According to HSE06+D3(BJ), an O dangling bond (backed by two Hf) with added H near the interface of amorphous HfO2 on monolayer WS2 (1.5 Å into the amorphous HfO2 from interface 2) (remark: one site in one model; a lower structure may be missing; not checked against measurements) has an energy required to remove the H atom to a free neutral atom at fixed defect charge 0 of 5.10 eV, an E_bind (free H atom reference, >0 = bound), EF = E_VBM of single-layer WS2 of 4.95 eV, a ΔEb (positive if bound) vs. a free H atom, EF = (E_VBM + E_CBM)/2 of monolayer WS2 of 4.13 eV and an Eb relative to an isolated H atom (positive if bound), EF at the conduction-band minimum of monolayer WS2 of 3.09 eV.
At the rev-vdW-DF2 level, O diffusion into the Si-terminated NbSi2(10-12) surface (4.9 oxygen adatoms per square nanometer (5 per cell), all left on the surface but the most weakly bound, which moves from its best buried site no deeper than 2.15 Å to its best site 2.15 to 4.3 Å deep) (remark: not checked against measurements; not the effective barrier, as the route passes a lower minimum that would trap the atom) shows a saddle-point energy relative to the initial site, ZPE not included of 2.27 eV.
At the LAK with a full core hole on r2SCAN geometries level, an O atom (neighbours Zn at 1.97 Å (which has 4 O), Zn at 2.07 Å (5 O), In at 2.08 Å (5 O), In at 2.29 Å (5 O); 2.93 Å from the defect) at an O vacancy (charge 0; the missing O was bonded to 1 In and 3 Zn; nearest metals Zn at 1.7 Å, Zn at 1.8 Å, In at 2.2 Å, Zn at 2.7 Å and In at 3.0 Å) in amorphous In-Zn mixed oxide with a molar In-to-Zn ratio of 1:2 (1 eV broadening applied, energy calibrant: measured ZnO peak) (remark: such values missed their lab check; a learned potential made the glass; it may ionize in a larger cell; includes a lasting rearrangement of the glass) shows an O K-edge onset energy (σ = 0.25 Mb) of 530.84 eV, an O K-edge XAS intensity-weighted average energy (IWAE, 528–548 eV) of 538.21 eV, a photon energy of the 1st of 2 absorption maxima at the oxygen K edge of 532.1 eV and an energy position of oxygen K-edge XANES peak 2 of 2 of 537.4 eV.
According to optB88-vdW on rev-vdW-DF2 geometries, an ordered monolayer of the phosphonic acid C6H7O3P (R-PO(OH)2 → RPO3H* + ½ H2, R = phenyl) on adsorbate-free Ni(111) surface (packing density 4.81 molecules/nm², 2 per supercell) (remark: this kind of calculation missed its lab check; such changes were mostly too negative; noisy by about 0.05 eV) has a work function shift relative to the uncoated surface of -1.54 eV.
According to DFT-LDA, a 6-layer stack of BN in Ab Bc Ab Ca Bc Ca stacking (stacking listed bottom to top, anions in uppercase) (remark: not checked against measurements) has an interlayer distance between the facing atomic planes of layers 1 and 2 from the bottom of 3.227 Å, an interlayer distance between the facing atomic planes of layers 2 and 3 from the bottom of 3.232 Å, an interlayer distance between the facing atomic planes of layers 3 and 4 from the bottom of 3.233 Å, an interlayer distance between the facing atomic planes of layers 4 and 5 from the bottom of 3.229 Å and an interlayer distance between the facing atomic planes of layers 5 and 6 from the bottom of 3.224 Å.
According to r2SCAN meta-GGA, silicon substituting for molybdenum (Si_Mo) in Mo2C [Pbcn] (chemical potentials bounded by the elemental phases or spontaneous vacancy formation, competing compounds not considered) (remark: not checked against measurements) has a heat of solution of bulk silicon at the Mo-rich limit of 1.98 eV and a heat of solution of bulk silicon at the C-rich limit of 1.72 eV.
At the PBEsol on rescaled r2SCAN geometries level, the V_Si–P complex in WSi2 [I4/mmm] (5 W and 9 Si around P, counting Si vacancy formation relative to pure Si, P supplied by PH3 with loss of H2) (remark: not checked against measurements; vacancy energies converge slowly with the cell's size in this crystal) shows a solution energy without ZPE correction of 0.31 eV and a solution energy including r2SCAN zero-point energy of 0.13 eV.
At the ωB97M-V//r2SCAN+rVV10 level, the reaction Hf* + 4 F* + 4 CH3OH(g) → Hf vacancy + Hf(OCH3)4(g) + 4 HF(g) at a top Hf atom (originally bonded to 6 F) on (-111)-oriented HfF4 surface (periodic surface cell, 1.78 nm² in area) (remark: r2SCAN+rVV10 missed its lab check on which materials etch) shows an overall reaction energy, normalized per atom removed of 4.73 eV.
According to B2GP-PLYP-D3(BJ)//ωB97X-D3(BJ), the gas-phase dissociative electron attachment e⁻ + Ni(allyl)(hfac) → Ni(allyl) + hfac⁻ (hfac: hexafluoroacetylacetonato) (remark: not checked against measurements) has a thermochemical threshold at 0 K of 0.93 eV.
At the LAK ΔSCF on r2SCAN geometries level, a Ga atom (neighbours O at 1.82, 1.85 and 1.87 Å; H at 1.54 Å; nearest metal Ga at 3.08 Å; 1.54 Å from the defect) at an O vacancy holding one H (charge +1; as H on metal; the missing O was bonded to 3 Ga; nearest metals Ga at 1.8 Å, Ga at 2.1 Å, Ga at 2.4 Å, Ga at 3.2 Å and Ga at 3.5 Å) in Ga2O3 in the amorphous state (remark: not checked against measurements; a learned potential made the glass; without the cell's charged background, about 0.2 eV higher per unit of positive charge) shows a Ga 2p BE shift vs. mean Ga BE of the defect-free film of -0.01 eV.
At the r2SCAN molecular dynamics level, one impact of a neutral 25 eV Ar atom on adsorbate-free Cu(110) (normal incidence, impact parameters 1.25 Å to top-layer Cu and 1.01 Å to Cu at depth 1.1 Å, slab at 0 K, depth measured from the topmost host atom, positive inward) (remark: one trajectory, not a mean) shows a kinetic energy (KE) of the substrate atoms at a simulation time of 174.7 fs of 6.41 eV.
According to r2SCAN meta-GGA, a substitutional gold atom next to vanadium at an interstitial site in c-Si (total spin moment of 1 μB in the +1 charge state and 2 μB in the 0 charge state) (remark: may be a broken-symmetry spin state; this method missed its lab check) has a trap level Et − Ev (+/0) of 0.12 eV and a trap depth Ec − Et (+/0) of 0.65 eV.
At the r2SCAN+rVV10 level, wz-GaN:Be,Ti with 16.7% Be and 16.7% Ti as percentages of all cation sites (fully relaxed, one Ga32Be8Ti8N48 SQS, lowest unconstrained polarization switching pathway found for 48 f.u.) (remark: not checked against measurements) shows a switching barrier Eb of 94.5 meV per formula unit.
According to HSE06 ΔSCF, a Hf atom (bonded to 6 O at 1.94 to 2.45 Å and 1 S at 2.74 Å; bonded to the added S; 3.4 Å into the amorphous HfO2 from the interface) at an O vacancy with added S (charge +2; 2.6 Å into the amorphous HfO2 from the interface) in a stack of all-amorphous HfO2-on-In2O3 stack (remark: atoms' shifts narrowly missed their lab check; one small model of the interface; includes a wider rearrangement of the stack; the frozen core made Hf's shifts 21% too large in test molecules) has a Hf 4f BE shift vs. the same atom without the defect of 0.01 eV.
According to r2SCAN ΔSCF on r2SCAN+rVV10 geometries, a C atom (in C5HF6O2; bonded to 3 F and C; one of 2 alike) of reacted hexafluoroacetylacetone (enol) (split into C5HF6O2 (on Hf) and H (on O)) on hydroxylated (-111) facet of m-HfO2 bearing 2.3 terminal and 2.3 bridging OH groups plus 2.3 adsorbed H2O per nm² (0.76 nm⁻² coverage) (remark: its lab check passed, but had no case like this; other products may be lower) has a C 1s core-level binding energy (CLBE, from the surface's pre-adsorption vacuum level, aligned to one measured peak) of 297.37 eV.
At the PBEsol (partly with r2SCAN force constants) + T-matrix and Boltzmann transport level, iron at an interstitial site (Fe_i) in zinc-blende ZnSe [F-43m] (defect conc. 1E20/cm3, q = +1, 3 unpaired e⁻, excl. free-carrier scattering) (remark: the same calculation in r2SCAN missed its lab check on dopants that give free carriers; the defect's scattering is probably a little low; leaves out scattering by the defect's spin or reorientation) shows an average phonon-defect relaxation rate 1/τ at 0.5 THz, force-constant change only of 0.19 ns⁻¹, an average phonon-defect relaxation rate 1/τ at 1 THz, force-constant change only of 8.1 ns⁻¹, an average phonon-defect relaxation rate 1/τ at 1.5 THz, force-constant change only of 58 ns⁻¹, an average phonon-defect relaxation rate 1/τ at 2 THz, force-constant change only of 47 ns⁻¹ and an average phonon-defect relaxation rate 1/τ at 3 THz, force-constant change only of 30 ns⁻¹.